Calculated properties

Task: estimate the finite-field PBEsol result for those unreacted O-H bonds that were held in place (5 per cell) around the step O-SiMe3* + SiH2(NEt2)2 → O-SiH2(NEt2)* + SiMe3(NEt2) (earlier: SiMe3(NMe2) binds at O-H and loses NMe2 as HNMe2) on α-cristobalite SiO2(101) with 4.9 single silanols per nm² (1.6 nm² cell) (remark: not checked against measurements; each bond is taken as a local mode).
Answer: ΣI_IR of their stretches (before the step, E ∥ surface normal) 21 km/mol